DFT results

Task: estimate the AM05 result for a neutral La vacancy (15-fold site) in Mg₃La₄Co₂ in P2/m (supercell size: 36 atoms, reference: pure elements) (remark: doubtful: it includes the strain energy of another functional's geometry).
Answer: formation enthalpy 2.5 eV

Task: estimate the GGA-PBEsol result for the (110) surface of Fr2TlAlF6 in Fm-3m (9.6 Å film).
Answer: conduction band minimum below the vacuum level 2.3 eV

Q: What does HSE give for the (100) surface of WPtNi₂ in I4̄m2 (d_slab = 3.6 Å) (remark: doubtful: it includes the strain energy of another functional's geometry)?
A: The specific surface energy is 2.6 J m-2.

Q: What does r2SCAN+D3(BJ) give for a neutral V vacancy in TiVAl2 in P4/mmm (36-atom cell)?
A: The density of states N(E) averaged over approximately E_F ± 0.4 eV is 0.686 states/eV per atom.

Q: What does r²SCAN give for a neutral Rb vacancy in Rb2IrF6 in Fm-3m (36-atom cell)?
A: The total spin moment m_s of the cell is 5 μB and the maximum local spin moment is 0.872 μB.

Q: What does LAK give for Zn substituting for In in SrInP in P3m1 (1 in 9) (remark: doubtful: it includes the strain energy of another functional's geometry)?
A: The substitution energy is 0.9 eV.

Q: What does r²SCAN give for the (100) surface of LaPd₂GaGe in P4/nmm (d_slab = 6.5 Å)?
A: The mean nearest-neighbour distance is 2.626 Å, the separation of the film's two opposite outermost atomic planes is 4.383 Å and the shortest interatomic distance is 2.424 Å.

Q: What does PET-OMat-S (machine-learned potential) give for a Cd dopant on a Mg site in Mg₂MoPd₉ in P4/mmm (substitution level 1/8)?
A: The substitution energy is 0.9 eV.

Task: estimate the TM result for CmO in Fm3̄m (remark: not the ground state; doubtful).
Answer: calculated bandgap 0.0 eV

Q: What does BEEF-vdW give for CoNi₅Al₉ in R3?
A: The density of states N(E) averaged over approximately E_F ± 0.4 eV is 0.360 states/eV per atom and the Co₂Al₃–Ni₂Al₃ mixing energy (P3̄m1 endmembers as reference) is -5.981 meV atom⁻¹.

Q: What does r²SCAN give for Ru₄Pd₄SbAs₃ in P4̄3m?
A: The density of states N(E) averaged over approximately E_F ± 0.4 eV is 0.541 states/eV per atom, the VRH shear modulus G is 60.91 GPa, the E_VRH is 164.4 GPa, the RuPdSb–RuPdAs mixing energy (F4̄3m endmembers as reference) is 11.32 meV atom⁻¹, the Poisson's ratio (Voigt–Reuss–Hill average) is 0.349 and the longitudinal acoustic velocity (polycrystalline average) is 5.164 km/s.

Q: What does MACE-MPA-0 (machine-learned potential) give for Rh₃Sn in P6₃/mmc?
A: The E_f is -0.3 eV atom⁻¹.

Q: What does GGA-PBEsol give for a Ru dopant on a Co site in CoSn₂ in I4/mcm (substitution level 1/8)?
A: The density of states N(E) averaged over approximately E_F ± 0.4 eV is 0.578 states/eV per atom.

Q: What does GGA-PBEsol give for Mg₁₂FePd₁₁In₄ in C2/m?
A: The density of states N(E) averaged over approximately E_F ± 0.4 eV is 0.419 states/eV per atom, the spin polarisation in the vicinity of the Fermi level is -16.95 % and the maximum local spin moment is 1.857 μB.

Task: estimate the GGA-PBEsol result for a Hf dopant on a Mg site in bridgmanite (MgSiO₃) (substitution level 1/8) (remark: doubtful: the moment doesn't fit the electron count, so bands are partly filled on this k-mesh).
Answer: total spin moment m_s of the cell 1.187 μB and maximum local spin moment 0.665 μB

Q: What does PBE0 give for a Bi dopant on a Ge site (site 1 of 2) in YGe₂NbO₈ in I4̄m2 (substitution level 1/6)?
A: The calculated energy separation between the highest filled and lowest empty states is 0.000 eV.